According to HSE, Ga6BiPO14 in R3m, no. 160 (remark: doubtful: it includes the strain energy of another functional's geometry) has a mixing enthalpy with respect to R3m Ga3PO7 and R3m Ga3BiO7 of 25.42 meV per atom.